Formula & Symmetry & System & Theory & Remark & Result \\
\hline
monoclinic ZrO$_{2}$ & #14 & fluorine atom occupying an oxygen lattice site, three-coordinate oxygen site, charge state +1, defect density 1 × 10^20 cm^-3, without electron-phonon scattering & HSE06 (partly with r2SCAN force constants) + T-matrix and Boltzmann transport & the same calculation in r2SCAN missed its lab check on dopants that give free carriers; the defect's scattering is probably a little low; the host's anharmonic force constants fit less well than usual & average phonon-defect scattering rate at 1.5 THz due to force-constant changes only 0.19 ns⁻¹; average phonon-defect scattering rate at 2 THz due to force-constant changes only 0.60 ns⁻¹; average phonon-defect scattering rate at 3 THz due to force-constant changes only 4.2 ns⁻¹; average phonon-defect scattering rate at 4 THz due to force-constant changes only 19 ns⁻¹ \\
zinc-blende SiC & - & magnesium atom occupying a carbon lattice site, 1×10²⁰ cm⁻³ neutral defects, magnesium relaxed off-site into a vacancy–interstitial-like configuration & r2SCAN + T-matrix and Boltzmann transport & this method missed its lab check & average phonon-defect scattering rate at 2 THz due to force-constant changes only 0.72 ns⁻¹; average phonon-defect scattering rate at 3 THz due to force-constant changes only 5.1 ns⁻¹; average phonon-defect scattering rate at 4 THz due to force-constant changes only 30 ns⁻¹; average phonon-defect scattering rate at 6 THz due to force-constant changes only 270 ns⁻¹; average phonon-defect scattering rate at 8 THz due to force-constant changes only 200 ns⁻¹; average phonon-defect scattering rate at 12 THz due to force-constant changes only 210 ns⁻¹ \\